First-principles data

Task: estimate the DFT-HSE06 result for the Li–In complex (Liᵢ–In_Hf) in monoclinic HfO₂ in P2₁/c, No. 14 (remark: some electrons of In_Hf–Li_i(-2) may be the host's own).
Answer: defect magnetic moment μ in the q = -2 state 0 μB